Computed values

PBE0-D3(BJ)//ωB97X-D3(BJ) run on gaseous TaMeCl, name: chloro(methyl)tantalum (remark: the doublet is spin-contaminated, so the true gap may differ much; a ground state's spin is unsure) finished: electronic energy of the doublet relative to the quartet = 0.14 eV
PBE0-D3(BJ)//ωB97X-D3(BJ) run on gaseous TaEt⁺, quartet, rearranged, cation of: ethyltantalum (remark: the doublet is spin-contaminated, so the true gap may differ much) finished: electronic energy of the doublet relative to the quartet = 0.33 eV
PBE0-D3(BJ)//ωB97X-D3(BJ) run on gaseous MoH2Cl2⁺, quartet, rearranged, cation of: dichlorodihydridomolybdenum (remark: a ground state's spin is unsure) finished: electronic energy of the doublet relative to the quartet = 0.13 eV
B2GP-PLYP-D3(BJ)//ωB97X-D3(BJ) run on gaseous MoCp(OH)⁺, quartet, cation of: (cyclopentadienyl)(hydroxo)molybdenum (remark: the doublet is spin-contaminated, so the true gap may differ much) finished: electronic energy of the doublet relative to the quartet = 0.49 eV
ωB97M-V//ωB97X-D3(BJ) run on gaseous RhI3⁻, quartet, anion of: rhodium triiodide (remark: a ground state's spin is unsure) finished: electronic energy of the doublet relative to the quartet = 0.03 eV
B2GP-PLYP-D3(BJ)//ωB97X-D3(BJ) run on gaseous MoCl4(PMe3)⁻, quartet, anion of: tetrachloro(trimethylphosphine)molybdenum (remark: the doublet is spin-contaminated, so the true gap may differ much) finished: electronic energy of the doublet relative to the quartet = 0.54 eV
ωB97M-V//ωB97X-D3(BJ) run on gaseous ZrCp(NMe2)⁻, quartet, anion of: (cyclopentadienyl)(dimethylamido)zirconium (remark: a ground state's spin is unsure) finished: electronic energy of the doublet relative to the quartet = -0.14 eV
r²SCAN-D4//ωB97X-D3(BJ) run on gaseous PtBr4⁺, quartet, cation of: platinum tetrabromide (remark: a ground state's spin is unsure) finished: electronic energy of the doublet relative to the quartet = 0.65 eV
r²SCAN-D4//ωB97X-D3(BJ) run on gaseous RhHF2⁺, quartet, cation of: difluorohydridorhodium finished: electronic energy of the doublet relative to the quartet = 0.56 eV
PBE0-D3(BJ)//ωB97X-D3(BJ) run on gaseous Mo(NtBu)Br2⁻, quartet, anion of: dibromo(tert-butylimido)molybdenum (remark: a ground state's spin is unsure) finished: electronic energy of the doublet relative to the quartet = 0.14 eV
PBE0-D3(BJ)//ωB97X-D3(BJ) run on gaseous MnO2, name: manganese dioxide (remark: the doublet is spin-contaminated, so the true gap may differ much) finished: electronic energy of the doublet relative to the quartet = 0.77 eV
ωB97M-V//ωB97X-D3(BJ) run on gaseous MoHCl3⁻, quartet, anion of: trichlorohydridomolybdenum (remark: the doublet is spin-contaminated, so the true gap may differ much) finished: electronic energy of the doublet relative to the quartet = 0.49 eV
PBE0-D3(BJ)//ωB97X-D3(BJ) run on gaseous ReCl4, name: rhenium tetrachloride finished: electronic energy of the doublet relative to the quartet = 0.22 eV
r²SCAN-D4//ωB97X-D3(BJ) run on gaseous WCl3, name: tungsten trichloride (remark: the doublet is spin-contaminated, so the true gap may differ much) finished: electronic energy of the doublet relative to the quartet = 0.42 eV
PBE0-D3(BJ)//ωB97X-D3(BJ) run on gaseous Ta(NMe2)⁺, quartet, cation of: (dimethylamido)tantalum (remark: the doublet is spin-contaminated, so the true gap may differ much; a ground state's spin is unsure) finished: electronic energy of the doublet relative to the quartet = 0.30 eV
r²SCAN-D4//ωB97X-D3(BJ) run on gaseous OsBr3, name: osmium tribromide (remark: the doublet is spin-contaminated, so the true gap may differ much) finished: electronic energy of the doublet relative to the quartet = 0.53 eV